{"formula": "AlTi₂N", "sg": "P6₃/mmc", "case": "interstitial germanium atom", "xc": "RPBE on r2SCAN geometries", "remark": "not checked against measurements", "heat of solution of Ge from bulk germanium [eV]": 1.86}
{"formula": "rhenium (Re)", "sg": "P6₃/mmc", "case": "Cr substituting for Re at the I2 intrinsic stacking fault on (0001)", "xc": "r2SCAN", "remark": "not checked against measurements", "segregation energy at the site closest to the fault plane (negative = bound) [eV]": -0.144}